First-principles data

SnSi2O6 (C2, #5), at the lattice parameters of GeSi2O6
functional: PBE
mean distance to the nearest neighbour: 1.665 Å
mean distance from the Sn site to its 4 nearest neighbours: 1.946 Å

empressite (AgTe), biaxially strained by -3.6% in the (001) plane, cell otherwise fixed
functional: PBE
mean distance to the nearest neighbour: 2.797 Å
shortest distance from Te to its first shell of neighbours: 2.782 Å
longest distance from Te to its first shell of neighbours: 3.238 Å

CsCl-type LiHg (Pm-3m), +1.5% uniaxial strain along [110], other dimensions held
functional: PBEsol
mean distance to the nearest neighbour: 2.835 Å
shortest distance from Li to its first shell of neighbours: 2.835 Å
longest distance from Li to its first shell of neighbours: 2.863 Å

GeSi2N4 (P2_1/m, #11), uniaxial ε_[001] = +1%, ε⊥ = 0
functional: PBE
mean distance to the nearest neighbour: 1.763 Å
shortest distance from N to its first shell of neighbours: 1.745 Å
longest distance from N to its first shell of neighbours: 1.870 Å

CdZnO2 (P-4m2), on the lattice of MgZnO2
functional: PBE
mean distance to the nearest neighbour: 1.952 Å
mean distance from the Cd site to its 4 nearest neighbours: 2.105 Å

KCrAs2S7 (C2), +2.4% biaxial strain in the (001) plane, other dimensions held
functional: PBEsol
mean distance to the nearest neighbour: 2.315 Å
shortest distance from S to its first shell of neighbours: 2.174 Å
longest distance from S to its first shell of neighbours: 2.404 Å

delafossite CuInO2 (R-3m), +1% biaxial strain in the (10-10) plane, other dimensions held
functional: PBEsol
mean distance to the nearest neighbour: 1.928 Å
shortest distance from O to its first shell of neighbours: 1.840 Å
longest distance from O to its first shell of neighbours: 1.840 Å

V2MnCoAs2 (R3m), -4.5% biaxial strain in the (11-20) plane, other dimensions held
functional: PBE
mean distance to the nearest neighbour: 2.267 Å
shortest distance from Mn to its first shell of neighbours: 2.206 Å
longest distance from Mn to its first shell of neighbours: 2.376 Å

Sc3BSn (Pm-3m, #221), uniaxial ε_[111] = +2%, ε⊥ = 0
functional: PBEsol
mean distance to the nearest neighbour: 2.503 Å
shortest distance from B to its first shell of neighbours: 2.315 Å
longest distance from B to its first shell of neighbours: 2.315 Å

In2GeSiO7 (Cm, #8), shear strain of +6.75% between the [001] and [010] directions
functional: PBEsol
mean distance to the nearest neighbour: 1.762 Å
shortest distance from O to its first shell of neighbours: 1.614 Å
longest distance from O to its first shell of neighbours: 1.767 Å

TaNb4CN4 (Amm2), +1.5% shear strain between [010] and [100]
functional: r2SCAN
mean distance to the nearest neighbour: 2.216 Å
shortest distance from Ta to its first shell of neighbours: 2.195 Å
longest distance from Ta to its first shell of neighbours: 2.243 Å

In2AlP2Sb (I-4m2, #119), at the lattice parameters of In2AlAs2Sb
functional: PBE
mean distance to the nearest neighbour: 2.626 Å
mean distance from the P site to its 4 nearest neighbours: 2.594 Å